| Compound | Case | Theory | Remark | Result |
|---|---|---|---|---|
| (001)-(2×1) surface of Si₀.₂₅Ge₀.₇₅, hydrogen-terminated away from the reaction site | reaction SiH2Cl2(g) → SiH2Cl* + Cl* (dissociative adsorption) at the two atoms of one dimer (bare Si and bare Si), 2.51 nm² supercell | RPBE//r²SCAN+rVV10 | r2SCAN+rVV10 missed its lab check on barriers; one random arrangement of the alloy | activation barrier relative to the adsorbed state -0.11 eV; relative energy of the transition state (zero = separated reactants) 0.23 eV; reverse activation barrier Ea(rev) 1.84 eV; overall activation energy, largest rise from any state to a later one 0.34 eV |
| amorphous InGaZnO₄ with 6.9 OH groups per square nanometer | reaction O-Ti(NMe2)3* + H2O → O-Ti(NMe2)2(OH)* + HNMe2 (co-reactant's ligand exchange; following O-H* + Ti(NMe2)4 → O-Ti(NMe2)3* + HNMe2; the grafted Ti is bonded to two O of the surface), 1.16 nm² supercell | RPBE//r²SCAN+rVV10 | r2SCAN+rVV10 missed its lab check on barriers; a higher saddle may lie on the way; one patch of a glass that a learned potential made | activation barrier relative to the adsorbed state 0.82 eV; relative energy of the transition state (zero = separated reactants) 0.46 eV; barrier for the back reaction out of an intermediate 0.70 eV; overall barrier height, largest energy difference between any state and a later, higher one, counting desorption 0.82 eV |